DFT results

Compound  System  Method  Remark  Mean Bader charge of K [e]  Mean Bader charge of Hf [e]  Mean Bader charge of O [e]
polar Pca2₁ HfO₂ containing K on 6.25% of cation sites together with compensating O-site vacancies on 4.69% of O sites  cell and ions relaxed to zero stress, single Hf₃₀K₂O₆₁ SQS cell  r2SCAN+rVV10  the polar phase is strongly distorted  0.81  2.72  -1.36